DFT results

When the (100) matlockite-type BaFI surface (t<sub>film</sub> = 6.9 Å) is calculated with GGA-PBEsol, the nearest-neighbor distance averaged over all atoms is 2.883 Å, the slab thickness d between the centres of the outermost atoms is 4.934 Å and the minimum nearest-neighbour distance is 2.529 Å.
We ran r²SCAN on the (10-10) surface of MoNi3 in P63/mmc (13.0 Å film) and found that its nearest-neighbor distance averaged over all atoms is 2.455 Å, its slab thickness d between the centres of the outermost atoms is 11.38 Å and its minimum nearest-neighbour distance is 2.378 Å.
We ran r²SCAN on the (11-20) rhombohedral CdHg<sub>3</sub>ZnTe<sub>5</sub> surface in R3m (t<sub>film</sub> = 9.1 Å) and found that its nearest-neighbor distance averaged over all atoms is 2.725 Å, its slab thickness d between the centres of the outermost atoms is 7.623 Å and its minimum nearest-neighbour distance is 2.602 Å.
When the (10-10) rhombohedral MgLaPd<sub>2</sub> surface in R-3m (t<sub>film</sub> = 7.8 Å) is calculated with r²SCAN, the nearest-neighbor distance averaged over all atoms is 2.712 Å, the slab thickness d between the centres of the outermost atoms is 6.216 Å and the minimum nearest-neighbour distance is 2.568 Å.
We ran GGA-PBEsol on a slab cut parallel to the (010) plane of Sc<sub>3</sub>Ta<sub>2</sub>NbC<sub>6</sub> (film thickness ca. 14 Å, Miller–Bravais indices {11-20} in the hexagonal parent, Y substitution at the outermost Sc positions) and found that its nearest-neighbor distance averaged over all atoms is 2.179 Å, its separation of the outermost nuclei along the surface normal is 13.16 Å and its separation between a replacement atom and the closest atom in the rest of the thin film is 2.431 Å.
When the (001) orthorhombic Sc<sub>6</sub>MnGa<sub>5</sub> surface in Immm (t<sub>film</sub> = 13.9 Å) is calculated with r²SCAN, the nearest-neighbor distance averaged over all atoms is 2.819 Å, the slab thickness d between the centres of the outermost atoms is 11.69 Å and the minimum nearest-neighbour distance is 2.777 Å.
We ran r²SCAN on the (001) monoclinic TiTa<sub>2</sub>W<sub>4</sub> surface in C2/m (t<sub>film</sub> = 7.1 Å) and found that its nearest-neighbor distance averaged over all atoms is 2.599 Å, its slab thickness d between the centres of the outermost atoms is 5.725 Å and its minimum nearest-neighbour distance is 2.542 Å.
We ran GGA-PBEsol on the (100) tetragonal TiCo<sub>3</sub> surface in I4/mmm (t<sub>film</sub> = 7.1 Å) and found that its nearest-neighbor distance averaged over all atoms is 2.409 Å, its slab thickness d between the centres of the outermost atoms is 5.343 Å and its minimum nearest-neighbour distance is 2.388 Å.
We ran HSE on the (001) monoclinic CaV<sub>2</sub>O<sub>6</sub> surface in C2/c (t<sub>film</sub> = 11.1 Å) and found that its nearest-neighbor distance averaged over all atoms is 1.737 Å, its slab thickness d between the centres of the outermost atoms is 10.77 Å and its minimum nearest-neighbour distance is 1.619 Å.
When the (100) surface of SrCo2Ga5 in Immm (4.0 Å film) is calculated with r²SCAN, the nearest-neighbor distance averaged over all atoms is 2.424 Å, the slab thickness d between the centres of the outermost atoms is 2.680 Å and the minimum nearest-neighbour distance is 2.308 Å.
When the (101) tetragonal Zr<sub>5</sub>Al<sub>3</sub> surface in I4/mcm (t<sub>film</sub> = 9.6 Å) is calculated with r²SCAN, the nearest-neighbor distance averaged over all atoms is 2.838 Å, the slab thickness d between the centres of the outermost atoms is 8.224 Å and the minimum nearest-neighbour distance is 2.711 Å.
When the (010) orthorhombic V<sub>3</sub>Mo surface in Cmcm (t<sub>film</sub> = 8.4 Å) is calculated with r²SCAN, the nearest-neighbor distance averaged over all atoms is 2.478 Å, the slab thickness d between the centres of the outermost atoms is 6.334 Å and the minimum nearest-neighbour distance is 2.444 Å.
When the (010) monoclinic Sc<sub>6</sub>SiSe<sub>3</sub>S<sub>2</sub> surface in C2/m (t<sub>film</sub> = 11.2 Å) is calculated with r²SCAN, the nearest-neighbor distance averaged over all atoms is 2.608 Å, the slab thickness d between the centres of the outermost atoms is 9.785 Å and the minimum nearest-neighbour distance is 2.508 Å.
We ran GGA-PBEsol on a slab cut parallel to the (010) plane of Zr<sub>2</sub>ZnAl (about 8 Å thick, orientation given in the ordered crystal's axes, with magnesium in place of the outermost aluminum) and found that its nearest-neighbor distance averaged over all atoms is 2.701 Å, its separation of the outermost nuclei along the surface normal is 7.451 Å and its separation between a replacement atom and the closest atom in the rest of the thin film is 2.709 Å.
When the (010) monoclinic Ga<sub>2</sub>AlAsSe<sub>3</sub> surface in Cm (t<sub>film</sub> = 3.9 Å) is calculated with HSE, the nearest-neighbor distance averaged over all atoms is 2.329 Å, the slab thickness d between the centres of the outermost atoms is 3.027 Å and the minimum nearest-neighbour distance is 2.302 Å.
When the (110) orthorhombic Sr<sub>2</sub>Sn<sub>2</sub>Bi surface in Cmmm (t<sub>film</sub> = 13.1 Å) is calculated with r²SCAN, the nearest-neighbor distance averaged over all atoms is 3.148 Å, the slab thickness d between the centres of the outermost atoms is 11.33 Å and the minimum nearest-neighbour distance is 2.807 Å.
When the (100) monoclinic NaAgF<sub>2</sub> surface in C2/m (t<sub>film</sub> = 8.2 Å) is calculated with HSE, the nearest-neighbor distance averaged over all atoms is 2.093 Å, the slab thickness d between the centres of the outermost atoms is 6.464 Å and the minimum nearest-neighbour distance is 2.038 Å.
When the (101) tetragonal Sc<sub>8</sub>InS<sub>4</sub> surface in I4/m (t<sub>film</sub> = 10.3 Å) is calculated with r²SCAN, the nearest-neighbor distance averaged over all atoms is 2.532 Å, the slab thickness d between the centres of the outermost atoms is 9.565 Å and the minimum nearest-neighbour distance is 2.457 Å.
We ran rVV10 on a 2D form of monoclinic NbFe<sub>2</sub>Te<sub>3</sub> in P2<sub>1</sub>/m (layer count 1) and found that its nearest-neighbor distance averaged over all atoms is 2.624 Å, its separation of the outermost nuclei along the surface normal is 4.092 Å, its lattice parameter a is 3.649 Å and its unit cell dimension b is 11.01 Å.
When the (100) triclinic CsSnSe<sub>3</sub> surface in P-1 (t<sub>film</sub> = 17.7 Å) is calculated with r²SCAN, the nearest-neighbor distance averaged over all atoms is 2.734 Å, the slab thickness d between the centres of the outermost atoms is 15.79 Å and the minimum nearest-neighbour distance is 2.402 Å.
When a 2D sheet of VWS₄ in Pmma, No. 51 (1-layer slab) is calculated with r2SCAN+D3(BJ), the nearest-neighbor distance averaged over all atoms is 2.362 Å, the separation of the outermost nuclei along the surface normal is 3.023 Å, the lattice parameter a is 3.174 Å and the unit cell dimension b is 5.513 Å.
When the (001) cubic IrPTe surface in P2<sub>1</sub>3 (t<sub>film</sub> = 15.1 Å) is calculated with HSE, the nearest-neighbor distance averaged over all atoms is 2.402 Å, the slab thickness d between the centres of the outermost atoms is 13.65 Å and the minimum nearest-neighbour distance is 2.276 Å.
We ran r²SCAN on the (110) surface of W2Pt3Pd in Pmm2 (6.8 Å film) and found that its nearest-neighbor distance averaged over all atoms is 2.670 Å, its slab thickness d between the centres of the outermost atoms is 4.630 Å and its minimum nearest-neighbour distance is 2.613 Å.
We ran r²SCAN on the (110) cubic ScPdNiGa surface in F-43m (t<sub>film</sub> = 6.5 Å) and found that its nearest-neighbor distance averaged over all atoms is 2.568 Å, its slab thickness d between the centres of the outermost atoms is 4.595 Å and its minimum nearest-neighbour distance is 2.462 Å.